Computed values

- trigonal Cl3Na4PZn (space group P-3m1): an independent-particle absorption spectrum (r²SCAN+rVV10, shifted to HSE06's gap) birefringence at 589 nm 0.362, refractive index n (λ = 589 nm) 2.15, calculated energy of the absorption threshold above the fundamental gap 0.07 eV
- monoclinic BaO5Ti2 (space group C2/m): an independent-particle absorption spectrum (r²SCAN, shifted to HSE06's gap) birefringence at 589 nm 0.046, refractive index n (λ = 589 nm) 2.25, calculated energy of the absorption threshold above the fundamental gap 0.59 eV
- cubic CsF3 (space group Pa-3): an independent-particle absorption spectrum (r²SCAN, shifted to HSE06's gap) birefringence at 589 nm 0.000, refractive index n (λ = 589 nm) 1.66, calculated energy of the absorption threshold above the fundamental gap 0.04 eV
- triclinic F23Hg6Na3Sn4 (space group P1): an independent-particle absorption spectrum (r²SCAN, shifted to HSE06's gap) birefringence at 589 nm 0.627, refractive index n (λ = 589 nm) 1.88, calculated energy of the absorption threshold above the fundamental gap 0.19 eV
- orthorhombic N3O2ScTa2 (space group Cmcm): an independent-particle absorption spectrum (r²SCAN, shifted to HSE06's gap) birefringence at 589 nm 0.581, refractive index n (λ = 589 nm) 2.72, calculated energy of the absorption threshold above the fundamental gap 0.08 eV
- orthorhombic Al2AsGaS3 (space group Pmm2): an independent-particle absorption spectrum (r²SCAN+rVV10, shifted to HSE06's gap) birefringence at 589 nm 0.031, refractive index n (λ = 589 nm) 2.50, calculated energy of the absorption threshold above the fundamental gap 0.50 eV
- orthorhombic Br2GaOSc (space group Cmcm): an independent-particle absorption spectrum (r²SCAN+rVV10, shifted to HSE06's gap) birefringence at 589 nm 0.050, refractive index n (λ = 589 nm) 2.28, calculated energy of the absorption threshold above the fundamental gap 0.27 eV
- Sn3F8 (space group P21/c): an independent-particle absorption spectrum (r²SCAN+rVV10, shifted to HSE06's gap) birefringence at 589 nm 0.049, refractive index n (λ = 589 nm) 1.76, calculated energy of the absorption threshold above the fundamental gap 0.20 eV